First-principles data

Compound, Symmetry, Case, Method, Specific surface energy [J m⁻²]
rock-salt AgCl, Fm-3m, "(110) surface, 3.9 Å film", PBEsol, 0.31